First-principles data

La2Mn6Rh7WO24 (space group #2) by HSE → density 7.35 g/cm³, energy above competing phases 91 meV/atom
intermetallic Sc2Co (space group #140) by r²SCAN → density 4.40 g/cm³, energy above competing phases 63 meV/atom, states at Fermi level 0.97 per eV per atom